BiCa3P (Pnma, #62), for T = 300 K by r2SCAN+rVV10 => κ_L 1.3 W/m-K, k_L (no isotope scattering) 1.3 W/m-K, lattice thermal conductivity including grain-boundary scattering (100 nm grains) 1.1 W/m-K, phononic thermal diffusivity 1.0 mm²/s, volumetric heat capacity at constant volume 1.26 MJ/(m³ K), heat-capacity-weighted phonon–phonon linewidth in per cent of frequency 3.6
tristrontium dibismuthide (Sr3Bi2) (R-3, #148), for T = 600 K by r2SCAN+rVV10 (remark: metallic, and in good metals electrons carry most of the heat; the lattice part leaves out scattering by electrons, so may be too high) => κ_L 0.53 W/m-K, k_L (no isotope scattering) 0.53 W/m-K, lattice thermal conductivity including grain-boundary scattering (100 nm grains) 0.45 W/m-K, phononic thermal diffusivity 0.51 mm²/s, volumetric heat capacity at constant volume 1.04 MJ/(m³ K), heat-capacity-weighted phonon–phonon linewidth in per cent of frequency 4.2
PbCaBa (Pnma, #62), for T = 300 K by r²SCAN => κ_L 1.7 W/m-K, k_L (no isotope scattering) 1.7 W/m-K, lattice thermal conductivity including grain-boundary scattering (100 nm grains) 1.3 W/m-K, phononic thermal diffusivity 1.7 mm²/s, volumetric heat capacity at constant volume 1.04 MJ/(m³ K), heat-capacity-weighted phonon–phonon linewidth in per cent of frequency 1.1
AuY3S6 (P-1, #2), for T = 300 K by r²SCAN => lattice thermal conductivity along the a axis 3.6 W/m-K, b-direction phonon thermal conductivity k_ph 4.6 W/m-K, κ_ph ∥ c 3.1 W/m-K
PdNi2O4 (Cmmm, #65), for T = 300 K by r2SCAN+U => lattice thermal conductivity along the a axis 12 W/m-K, b-direction phonon thermal conductivity k_ph 12 W/m-K, κ_ph ∥ c 28 W/m-K
SrP (P-62m, #189), for T = 600 K by r2SCAN+rVV10 => lattice thermal conductivity along the a axis 2.8 W/m-K, b-direction phonon thermal conductivity k_ph 2.8 W/m-K, κ_ph ∥ c 2.9 W/m-K
MnCoMg14O16 (P4/mmm, #123), for T = 300 K by r2SCAN+U => κ_L 27 W/m-K, k_L (no isotope scattering) 28 W/m-K, lattice thermal conductivity including grain-boundary scattering (100 nm grains) 12 W/m-K, phononic thermal diffusivity 8.1 mm²/s, volumetric heat capacity at constant volume 3.30 MJ/(m³ K), heat-capacity-weighted phonon–phonon linewidth in per cent of frequency 0.90
jacobsite (manganous ferrite), for T = 600 K by r2SCAN+U => κ_L 7.9 W/m-K, k_L (no isotope scattering) 7.9 W/m-K, lattice thermal conductivity including grain-boundary scattering (100 nm grains) 5.0 W/m-K, phononic thermal diffusivity 2.2 mm²/s, volumetric heat capacity at constant volume 3.50 MJ/(m³ K), heat-capacity-weighted phonon–phonon linewidth in per cent of frequency 4.5
PbSb2Te4 (R-3m, #166), for T = 300 K by r2SCAN+rVV10 => κ_L 1.1 W/m-K, k_L (no isotope scattering) 1.1 W/m-K, lattice thermal conductivity including grain-boundary scattering (100 nm grains) 0.88 W/m-K, phononic thermal diffusivity 0.87 mm²/s, volumetric heat capacity at constant volume 1.23 MJ/(m³ K), heat-capacity-weighted phonon–phonon linewidth in per cent of frequency 3.9
Cr2MnNa2Se6 (C2/m, #12), for T = 600 K by r²SCAN => lattice thermal conductivity along the a axis 2.4 W/m-K, b-direction phonon thermal conductivity k_ph 2.0 W/m-K, κ_ph ∥ c 0.72 W/m-K
AgYCaSe3 (P21/m, #11), for T = 300 K by r2SCAN+rVV10 => κ_L 1.4 W/m-K, k_L (no isotope scattering) 1.4 W/m-K, lattice thermal conductivity including grain-boundary scattering (100 nm grains) 1.1 W/m-K, phononic thermal diffusivity 0.86 mm²/s, volumetric heat capacity at constant volume 1.63 MJ/(m³ K), heat-capacity-weighted phonon–phonon linewidth in per cent of frequency 3.7
beta-zirconium nitride bromide, for T = 300 K by r2SCAN+rVV10 => κ_L 13 W/m-K, k_L (no isotope scattering) 14 W/m-K, lattice thermal conductivity including grain-boundary scattering (100 nm grains) 8.4 W/m-K, phononic thermal diffusivity 7.4 mm²/s, volumetric heat capacity at constant volume 1.82 MJ/(m³ K), heat-capacity-weighted phonon–phonon linewidth in per cent of frequency 0.97